{"compound": "clean TiN(100)", "system": "one impact of a neutral 25 eV Xe atom, incident along the normal, aimed at a point 0.1 Å from the highest Ti atom, on a line that passes 0.10 Å from Ti 0.2 Å below the top and 0.10 Å from N 2.2 Å below the top, slab at 0 K, at the moment of the greatest force on the projectile", "method": "r2SCAN+rVV10 on r2SCAN geometries", "remark": "not checked against measurements; one trajectory, not a mean", "potential energy (relative to the slab at rest and the projectile far away) [eV]": 9.67}
{"compound": "SiH3CH3 adsorbed on the C6H6-precovered, Si-terminated C54-TiSi2(111) surface (1.7 C6H6/nm²)", "system": "1.82 nm² surface supercell", "method": "optB88-vdW//rev-vdW-DF2", "remark": "the same calculation in rev-vdW-DF2 missed its lab check on clean surfaces; an adsorbed state may be short-lived", "adsorption energy (negative if bound) [eV]": -0.45}
{"compound": "tetragonal HfSiO4", "space_group": "I41/amd", "system": "Zn-for-Hf substitution (ZnHf), total magnetic moment 1 μB for q = +1 and 0 μB for q = 0", "method": "DD-r2SCAN", "remark": "the same atoms are lower as another defect; such values missed their lab check", "effective phonon energy (charge +1, along the +1/0 configuration coordinate) [meV]": 28, "relaxation energy (charge 0, from the geometry of charge +1) [eV]": 1.58, "Huang Rhys factor (charge 0, from the geometry of charge +1)": 43, "effective phonon energy (charge 0, along the +1/0 configuration coordinate) [meV]": 32, "emission width at 0 K (electron capture at charge +1) [eV]": 0.60}
{"compound": "a-GeS2", "system": "one NH3 molecule, lowest-energy interstitial site of one cell, centre 1.3 Å from the nearest pristine host atom, shortest contact with the host N···Ge 1.98 Å", "method": "PBE0-D3(BJ) on r2SCAN+rVV10 geometries", "remark": "not checked against measurements; a learned potential made the glass", "solution energy (from the free gas, negative if bound) [eV]": -1.11}
{"compound": "Si-Si bond cleavage in SiH(SiH3)2-SiH3 (a cluster model of silicon) by F⁻ in aqueous solution", "system": "associative attack at 1 molar etchant, with 4 more water molecules included explicitly", "method": "PBE0-D3(BJ)/SMD//B3LYP-D4", "remark": "this method missed its lab check; no saddle was found, so a constrained structure stands in for it", "Gibbs energy of the second transition state relative to the separated reactants (Si-Si breaks, 25 °C) [kJ/mol]": 115.7, "Gibbs energy of the third transition state relative to the separated reactants (Si-O forms, 25 °C) [kJ/mol]": 119.1}
{"compound": "RuH2(PF3)4* on NH-precovered Ru(0001), 5.7 NH nm⁻²", "system": "1.59 nm² surface supercell", "method": "rev-vdW-DF2", "remark": "an adsorbed state may be short-lived; only a state on top of the layer, and a chemisorbed one may have been missed; it may split as it lands", "longest Ru-P bond length within the adsorbate [Å]": 2.27, "longest F-P bond length within the adsorbate [Å]": 1.58, "longest Ru-H bond length within the adsorbate [Å]": 1.66}
{"compound": "N grain boundary diffusion along the Σ9 (221)[1-10] symmetric tilt boundary in fcc Cu", "method": "r²SCAN", "remark": "this method missed its lab check", "migration barrier of the interstitial N (along [1-10]) [eV]": 0.27, "migration barrier of the interstitial N (along [11-4]) [eV]": 1.03}
{"compound": "diamond cubic Si", "space_group": "Fd-3m", "system": "Sb–Zn complex (SbSi–ZnSi), total magnetic moment 1 μB for q = 0 and 0 μB for q = -1", "method": "HSE06 + one-dimensional multiphonon theory", "remark": "the carrier changes its orbital on the way; from an extrapolated curve; other routes probably dominate; such values missed their lab check badly, and real capture can be far faster", "direct multiphonon capture cross-section at 300 K (electron capture at charge 0) [cm²]": 1e-23, "direct multiphonon capture cross-section at 450 K (electron capture at charge 0) [cm²]": 7.2e-22, "direct multiphonon capture coefficient at 300 K (electron capture at charge 0) [cm³/s]": 2.1e-16, "activation energy of the capture cross-section near 300 K (electron capture at charge 0) [eV]": 0.28}
{"compound": "clean (1-102) face of Al2O3 in the alpha phase", "system": "surface O atom (bonded to H and 3 Al; donating an H bond to S; 0.1 Å above the adsorbate-free surface's top heavy atom) beside reacted EtSH (split into C2H5S (on Al) and H (on O)), adsorbed at an areal density of 0.82/nm²", "method": "r2SCAN ΔSCF on r2SCAN+rVV10 geometries", "remark": "its lab check passed, but had no case like this; other products may be lower", "core-level O 1s binding energy (from the vacuum level of the adsorbate-free surface, calibrated to one measured line) [eV]": 537.38, "core-level O 1s binding-energy shift (relative to the substrate's own line) [eV]": 1.36, "initial-state part of the O 1s shift (relative to the substrate's own line) [eV]": 1.17, "final-state (screening) part of the O 1s shift (relative to the substrate's own line) [eV]": 0.19}
{"compound": "a-GeSe2", "system": "one Ne atom, at one cell's bottleneck, in a ring of 10 Ge and 10 Se atoms, centred 2.53 Å from the nearest atom of the undisturbed glass, closest contact Ne to Se 2.77 Å", "method": "r2SCAN on r2SCAN+rVV10 geometries", "remark": "not checked against measurements; a learned potential made the glass; the top is approximate, as no saddle converged", "barrier to permeation (highest point of the easiest path through the glass, relative to the free gas) [eV]": 0.44, "barrier to diffusion (highest point of the easiest path through the glass, relative to the lowest site) [eV]": 0.49}
{"compound": "the reaction SiH3CH3* → CH3* + SiH3* on Si-terminated NiSi2(111) precovered with 15.6 Si per nm²", "system": "1.15 nm² cell", "method": "RPBE//rev-vdW-DF2", "remark": "it binds differently on the clean surface", "energy of the transition state less that on the clean surface, both relative to the gas [eV]": 0.24}
{"compound": "wurtzite GaN", "system": "P–P complex (PN–PN), charge +1, spin 1/2, about Cs symmetry, nucleus: Ga with 3 N at 1.92 to 1.93 Å and 1 P at 2.24 Å, 2.24 Å from the atom with the most spin, mean of 2 alike", "method": "HSE", "remark": "this charge is never the stable one", "quadrupole coupling eQVzz/h of ⁶⁹Ga [MHz]": 14.9, "field-gradient asymmetry η": 0.08, "net spin on the atom (in its Voronoi cell) [electrons]": 0.000, "net s spin on the atom (in its PAW sphere) [electrons]": -0.001, "net p spin on the atom (in its PAW sphere) [electrons]": -0.004, "net d spin on the atom (in its PAW sphere) [electrons]": 0.002}
{"compound": "substitutional N on an O site near the amorphous HfO2/amorphous InGaZn4O7 interface", "system": "0.8 Å deep in the a-InGaZn4O7 layer measured from interface 2, bonded to 1 Hf, 1 In and 2 Zn", "method": "HISS", "remark": "one site in one model; includes a wider rearrangement of the stack; the same calculation in HSE06 missed its lab check", "effective correlation energy U (charge 0) [eV]": -0.71}
{"compound": "reaction Al(CH3CH(CH2)CH3)(EtCp)* → Al(CH3CH(CH2)CH3)* + (EtCp)* on Al-terminated NiAl(100)", "method": "r2SCAN+rVV10//rev-vdW-DF2", "remark": "this method puts whole depositions too far uphill; an adsorbate's ring lies on the surface, and has nearly left its metal", "reaction energy (each species adsorbed separately) [eV]": -1.28}
{"compound": "O interstitial near the interfaces of a HfO2/SiO2/Si(001) gate stack", "system": "0.9 Å into the amorphous HfO2 from interface 2, the first interface of SiO2 with HfO2, bonded to 1 Hf + 1 O + 1 Si at charge 0, bonded to 1 Hf + 2 Si at charge -2", "method": "r²SCAN", "remark": "one site in one model; includes a wider rearrangement of the stack; the defect moves or rebonds away from this site; not converged with the cell's size; its depth differs with its charge; the same calculation in HSE06 missed its lab check", "effective correlation energy U (charge -1) [eV]": -1.08}
{"compound": "loss of one F atom from adsorbed AlF3 to the Rh(100) surface, leaving AlF2* and F*", "method": "rev-vdW-DF2", "Al-F distance in the transition state (breaking bond) [Å]": 2.46, "magnitude of the transition state's imaginary frequency (rigid slab) [cm-1]": 177, "net Bader charge on the adsorbate in the transition state [e]": -0.08, "zero-point correction to the forward barrier [eV]": -0.03}